r2SCAN+rVV10 run on NpPuTe6 (Amm2) finished: states at Fermi level = 0.28 per eV per atom, unenhanced Sommerfeld coefficient = 5.36 mJ/(mol K²)
DFT-r2SCAN run on Ba3AgAl (P21/m) finished: states at Fermi level = 0.80 per eV per atom, unenhanced Sommerfeld coefficient = 9.40 mJ/(mol K²)